Calculated properties

## bare Si(100), with buckled dimers (p(2×2)), one impact of a neutral 35 eV Ar atom, incident along the normal, aimed at a point 0.1 Å from the highest Si atom, on a line that passes 0.10 Å from Si at the top and 1.82 Å from Si 1.4 Å below the top, slab at 0 K
RPBE on r²SCAN geometries results
remark: not checked against measurements; one trajectory, not a mean
E_final − E_initial (relaxed slab + outgoing species at rest vs. untouched slab + free projectile): 4.39 eV

## rearranged form of amorphous SiO2 with F, one impact of a neutral 25 eV Ar atom, incident along the normal, aimed at a point 0.1 Å from the middle of the widest gap between the top atoms, on a line that passes 1.84 Å from F 0.5 Å below the top and 1.56 Å from O 1.2 Å below the top, slab at 0 K
r²SCAN results
remark: not checked against measurements; one trajectory, not a mean; a learned potential made the glass
E_final − E_initial (relaxed slab + outgoing species at rest vs. untouched slab + free projectile): 4.83 eV

## Cl-covered Si0.5Ge0.5(100)(2×1) (two Cl per dimer, one on each atom), one impact of a neutral 25 eV Ar atom, incident along the normal, aimed at a point 0.1 Å from the middle of the widest gap between the top atoms, on a line that passes 1.85 Å from Ge 1.2 Å below the top and 0.23 Å from Ge 2.5 Å below the top, slab at 0 K
r²SCAN results
remark: not checked against measurements; one trajectory, not a mean
E_final − E_initial (relaxed slab + outgoing species at rest vs. untouched slab + free projectile): 6.62 eV

## pristine monoclinic HfO2(-111), one impact of a neutral 25 eV Ar atom, incident along the normal, aimed at a point 0.1 Å from the highest atom, which is O, on a line that passes 0.10 Å from O at the top and 1.82 Å from Hf 0.9 Å below the top, slab at 0 K
PBEsol on r²SCAN geometries results
remark: not checked against measurements; one trajectory, not a mean
E_final − E_initial (relaxed slab + outgoing species at rest vs. untouched slab + free projectile): 1.74 eV

## free monolayer of h-BN, one impact of a neutral 75 eV Ar atom, incident along the normal, aimed at a point 0.1 Å from the highest B atom, on a line that passes 0.10 Å from B at the top and 1.38 Å from N at the top, slab at 0 K
r²SCAN+rVV10 on r²SCAN geometries results
remark: not checked against measurements; one trajectory, not a mean
E_final − E_initial (relaxed slab + outgoing species at rest vs. untouched slab + free projectile): 16.35 eV

## bare W(100) slab, one impact of a neutral 15 eV He atom, incident along the normal, on a line that passes 1.81 Å from W at the top and 1.89 Å from W at the top, slab at 0 K
RPBE on r²SCAN geometries results
remark: not checked against measurements; one trajectory, not a mean
lasting energy change (of the relaxed slab holding the He and whatever left it, at rest, over the untouched slab and the free projectile): 6.05 eV